ZnIn5Ga (C2/c, No. 15) was studied in r2SCAN, where its states at the Fermi level per eV per atom of its element (Zn 3d) equals 0.009, its states at the Fermi level per eV per atom of its element (In 5s) equals 0.12, its states at the Fermi level per eV per atom of its element (In 5p) equals 0.30, its states at the Fermi level per eV per atom of its element (Ga 4s) equals 0.10 and its states at the Fermi level per eV per atom of its element (Ga 4p) equals 0.38.

RaCr(PO4)2 (C2/m) was studied in r2SCAN+U shifted to the HSE06 gap, where its refractive index at long wavelengths equals 1.99, its electronic permittivity equals 3.96, its refractive index at 589 nm equals 1.99, its birefringence at long wavelengths equals 0.438, its birefringence at 589 nm equals 0.424 and its onset of direct absorption at 1 per μm equals 1.90 eV.

Cs3At2Br (P-3m1, No. 164) was studied in r2SCAN+rVV10, where its volume equals 55.3 Å³ per atom.

BaS (P63/mmc, No. 194) was studied in r2SCAN+rVV10, where its electrons per atom (filled shells, Ba 5p) equals 6.0, its band centre from the valence band top (filled shells, Ba 5p) equals -12.07 eV, its electrons per atom (filled shells, S 3p) equals 5.5 and its band centre from the valence band top (filled shells, S 3p) equals -1.20 eV.

Within r2SCAN, MgZr4In (Cmmm, No. 65) is found to have a mean Bader charge (Mg) of 1.42 e, a mean Bader charge (Zr) of 0.10 e and a mean Bader charge (In) of -1.82 e.

Within r2SCAN+rVV10 shifted to the HSE06 gap, Zr(IO3)4 (P4/n, No. 85) is found to have an onset of direct absorption at 1 per μm of 4.97 eV, a calculated onset above band gap of 0.21 eV, an onset of direct absorption at 10 per μm of 5.21 eV, a direct absorption at 589 nm of 0.00 per μm and an efficiency of an ideal solar cell 0.5 μm thick by direct absorption of 0.0 %.

Within r2SCAN+U+rVV10, C10H26Co3N4O20P4 (P-1) is found to have a nearest neighbours (H–O) of 0.96 Å, a nearest neighbours (H–C) of 1.07 Å, a nearest neighbours (N–C) of 1.33 Å, a nearest neighbours (C–O) of 1.43 Å, a nearest neighbours (P–O) of 1.50 Å and a nearest neighbours (Co–O) of 1.99 Å.

Within r2SCAN, Ca2Ga3Si (Cm) is found to have a resistivity times mean free path along worst axis of 24.9 ×10⁻¹⁶ Ω m².

HfZrBiAs (P63mc, No. 186) was studied in r2SCAN, where its states at the Fermi level per eV per atom of its element (Hf 5d) equals 0.41, its states at the Fermi level per eV per atom of its element (Zr 4d) equals 0.51, its states at the Fermi level per eV per atom of its element (Bi 6s) equals 0.005, its states at the Fermi level per eV per atom of its element (Bi 6p) equals 0.037, its states at the Fermi level per eV per atom of its element (As 4s) equals 0.001 and its states at the Fermi level per eV per atom of its element (As 4p) equals 0.020.

Within r2SCAN, Co3ZnGa2 (P4/mmm, No. 123) (remark: metallic, and in good metals electrons carry most of the heat) is found to have a bulk over shear modulus of 1.66, a longitudinal sound speed of 5.53 km/s, a transverse sound speed of 3.20 km/s, a mean sound speed of 3.55 km/s, a Debye temperature of 465 K and a minimum lattice thermal conductivity of 1.3 W/(m K).

LiTlPaTe3 (P21/m) was studied in r2SCAN+rVV10 shifted to the HSE06 gap, where its refractive index at 589 nm (at 15° from a) equals 2.71, its refractive index at 589 nm (nearly perpendicular to the ac plane) equals 2.90 and its refractive index at 589 nm (at 29° from c) equals 2.92.

PrYCu2O2S2 (P4mm, No. 99) was studied in r2SCAN, where its volume equals 15.9 Å³ per atom.

RhPtGa2 (P4/mmm, No. 123) was studied in r2SCAN, where its plasma frequency equals 6.71 eV, its rms Fermi velocity equals 9.01 ×10⁵ m/s, its resistivity times mean free path equals 10.7 ×10⁻¹⁶ Ω m², its lowest plasma frequency equals 5.24 eV, its highest plasma frequency equals 8.96 eV and its resistivity times mean free path along best axis equals 6.38 ×10⁻¹⁶ Ω m².

Mn2HfGe4O12 (P4/nbm, No. 125) was studied in r2SCAN+U, where its nearest neighbours (Ge–O) equals 1.73 Å, its nearest neighbours (Mn–O) equals 2.12 Å and its nearest neighbours (Hf–O) equals 2.20 Å.

Within r2SCAN+rVV10, Rb3Tl2Br5 (C2/m, No. 12) is found to have a field gradient Vzz (Tl) of 0.93 ×10²¹ V/m² and a field gradient's asymmetry (Tl) of 0.49.

Within r2SCAN, Ca3Pd2Ga9 (Immm, No. 71) is found to have a unscreened plasma energy of free electrons of 3.87 eV, a least unscreened plasma energy over polarisations of 3.54 eV, a lowest plasmon of 13.87 eV, a plasmonic quality −ε1/ε2 at 633 nm of 0.21, a sunlight absorbed by an opaque piece of 40 % and a daylight through a 10 nm film of 18 %.